| formula | space group | method | electrons per atom (filled shells, Pt 5d) | band centre from the Fermi level (filled shells, Pt 5d) [eV] | electrons per atom (filled shells, Ag 4d) | band centre from the Fermi level (filled shells, Ag 4d) [eV] |
|---|---|---|---|---|---|---|
| AgPtMg4 | C2/m, no. 12 | DFT (r2SCAN) | 9.5 | -3.33 | 9.9 | -5.41 |